{"compound": "Hf2N2O", "space_group": "I4/mmm", "method": "PBEsol", "crystal density [g cm⁻³]": 7.829, "average nearest-neighbor distance [Å]": 2.012, "a-axis length [Å]": 3.966, "c-axis lattice parameter [Å]": 10.81, "mean Hf-site bond distance (CN = 4) [Å]": 2.079}
{"compound": "LaSc2S4Cl", "space_group": "P4/mmm", "method": "PBEsol", "crystal density [g cm⁻³]": 2.934, "average nearest-neighbor distance [Å]": 2.527, "a-axis length [Å]": 4.771, "c-axis lattice parameter [Å]": 9.757, "mean Cl-site bond distance (CN = 2) [Å]": 2.436}
{"compound": "Sr2GaVO6", "space_group": "P4/mmm", "method": "PBEsol", "crystal density [g cm⁻³]": 5.690, "average nearest-neighbor distance [Å]": 2.034, "a-axis length [Å]": 3.838, "c-axis lattice parameter [Å]": 7.764, "mean Ga-site bond distance (CN = 6) [Å]": 1.968}
{"compound": "IrAg2CuAl2", "space_group": "P-4m2", "method": "PBEsol", "crystal density [g cm⁻³]": 8.318, "average nearest-neighbor distance [Å]": 2.486, "a-axis length [Å]": 4.386, "c-axis lattice parameter [Å]": 5.453, "mean Ag-site bond distance (CN = 10) [Å]": 2.831}